With DFT-LDA, we obtain for a two-dimensional (2D) nanosheet of Fe2PBr [P4mm, tetragonal] (4 ML) an electronic density of states near the Fermi level (within about 0.2 eV) of 0.714 states/eV per atom, a degree of spin polarisation around EF of -24.16 % and a largest local spin magnetic moment μ_spin of 2.295 μB.
With DFT (PBEsol), we obtain for a neutral gold-site vacancy (V_Au) in B2 AuMg [Pm-3m, cubic] (32-atom simulation cell) an avg. 1NN radial relaxation around the defect (+ outward, − inward) of -0.034 Å and a displacement d_max of the most displaced host atom of 0.034 Å.
With rev-vdW-DF2, we obtain for a sheet of Sn2S3Se [Cm] (3 layers) a calculated VBM–CBM gap of 0.81 eV.
With r2SCAN+D3(BJ), we obtain for the (100) surface of Sr2Pb3 [P4/mbm] (16.9 Å film) a work function Φ of 3.08 eV.
Calculations on BaTl2(10-10) surface [P63/mmc, hexagonal] (slab thickness = 13.6 Å) with DFT (PBEsol) yield an electronic density of states near the Fermi level (within about 0.2 eV) of 0.852 states/eV per atom.
Calculations on Cs2AgTiF6 [Fm-3m, cubic] with RPBE (remark: doubtful) yield an electronic density of states near the Fermi level (within about 0.4 eV) of 0.391 states/eV per atom and a degree of spin polarisation around EF of 98.82 %.
With r2SCAN+D3(BJ), we obtain for a sheet of TlGaSeTe [R3m] (2 layers) an avg. NN distance rNN of 2.658 Å, a vertical height h between the lowest and highest atoms of 13.63 Å and a mean interlayer spacing ⟨d⟩ of 8.427 Å.
Calculations on the (001) surface of TaNb2C3 [I4/mmm] (6.7 Å film) with DFT (PBE) yield a work function Φ of 3.42 eV.
Calculations on SnPbSi4Ge6 [C222, orthorhombic] with DFT (PBE) yield an electronic density of states near the Fermi level (within about 0.4 eV) of 0.083 states/eV per atom and an enthalpy of mixing ΔH_mix from the I-4m2 end members SnSi2Ge3 and PbSi2Ge3 of 1.658 meV/atom.
With DFT (PBEsol), we obtain for the (100) surface of IrO2 [P42/mnm] (9.0 Å film) an electronic density of states near the Fermi level (within about 0.2 eV) of 0.716 states/eV per atom.
With DFT (PBE), we obtain for a neutral silver-site vacancy (V_Ag) (site 1 of 3) in dyscrasite (Ag3Sb) [Pmm2, orthorhombic] (32-atom simulation cell) an avg. 1NN radial relaxation around the defect (+ outward, − inward) of -0.015 Å and a displacement d_max of the most displaced host atom of 0.217 Å.
With DFT (PBE), we obtain for the (11-20) surface of AuFeSe2 [R3m] (8.2 Å film) (remark: doubtful: the cells may differ in a second way, such as a distortion that only some of them made, so their differences needn't come from the stated change) an electronic density of states near the Fermi level (within about 0.2 eV) of 0.779 states/eV per atom, a degree of spin polarisation around EF of -33.15 % and a largest local spin magnetic moment μ_spin of 2.437 μB.
With PBE+D3(BJ), we obtain for a two-dimensional (2D) nanosheet of scandium trichloride [R-3, rhombohedral] (3 ML) an EA of 4.33 eV.
With r2SCAN meta-GGA, we obtain for a silicon substitutional on antimony (Si_Sb) (site 2 of 2) in Ga3As2Sb [P3m1, trigonal] (sublattice concentration 1/6) a calculated occupied-unoccupied gap of 0.000 eV.
Calculations on dilithium metasilicate(110) surface [Cmc21, orthorhombic] (slab thickness = 13.7 Å) with HSE06@PBE yield an ionization energy of 8.15 eV.
Calculations on CoWP(001) surface [Pnma, orthorhombic] (slab thickness = 6.7 Å) with r2SCAN+rVV10 (remark: doubtful: it includes the strain energy of another functional's geometry) yield a surface energy γ of 2.96 J/m².